DFT results

When Ir-site Pt (Pt_Ir) in LaHf2Ir2 [I4/mmm] (doped with 10% platinum) is calculated with optPBE-vdW, the mean density of states in a window of roughly ±0.4 eV centred on EF is 0.792 states/eV per atom.
When a (001)-oriented surface of BaAgSbSe3 [P21/m] (film 9.0 angstroms in thickness) is calculated with HISS+SOC (remark: doubtful: it includes the strain energy of another functional's geometry), the surface formation energy is 0.27 J m-2.
When S-site As (As_S) in CsAuS [Cmcm] (1/8 substitution) is calculated with DFT (PBEsol) (remark: doubtful), the theoretical largest gap near EF is 1.186 eV.
When Ag8Ga [I4/mmm] is calculated with DFT (PBEsol), the mean density of states in a window of roughly ±0.4 eV centred on EF is 0.273 states/eV per atom.